DFT results

RPBE//r²SCAN+rVV10 run on H-covered Si(001)-2×1 with unrebonded SB steps, reaction H* + H* → H2(g) (recombinative desorption) at two neighbouring atoms of a step's edge (Si-H and Si-H), 4.73 nm² cell (remark: r2SCAN+rVV10 missed its lab check on barriers; a spin crossing wasn't calculated; its electronic state is in doubt) finished: reverse activation barrier measured from the adsorbed final state = 0.21 eV
rev-vdW-DF2//r²SCAN+rVV10 run on clean Si(001)-(2×1) apart from the reaction site, reaction H* + H* → H2(g) (recombinative desorption) at facing atoms of two dimer rows (Si-H and Ge-H), slab model with a 2.36 nm² lateral cell (remark: r2SCAN+rVV10 missed its lab check on barriers; a bare dimer is flat rather than buckled in some state; a spin crossing wasn't calculated; a state with two lone dangling bonds may have a lower, spin-polarized form; its electronic state is in doubt) finished: reverse activation barrier measured from the adsorbed final state = 0.33 eV
r²SCAN+rVV10 run on SiO2/Si(110), Si dangling bond (backed by three Si, a centre of the Pb family) near the interface, 0.9 Å into the Si from interface 1, total charge 0, reaction: Si• + NH3 → Si-NH2 + H (remark: one path at one site in one model; the released atom ends up bonded, not free; an end point may not be fully relaxed; more than one step, with one saddle converged; not checked against measurements) finished: reverse energy barrier = 0.60 eV
HSE06-D3(BJ)//r²SCAN+rVV10 run on α-cristobalite SiO2(101) with single silanols (one OH per surface Si) at 4.9 per nm², reaction O-AlMe2* → O-Al(CH2)* + CH4 (hydrogen transfer between ligands; following O-H* + AlMe3 → O-AlMe2* + CH4; the grafted Al is bonded to one O and one OH of the surface), slab model with a 1.63 nm² lateral cell (remark: not checked against measurements; a lower path may exist; other bonds change too) finished: reverse activation barrier measured from the adsorbed final state = 4.11 eV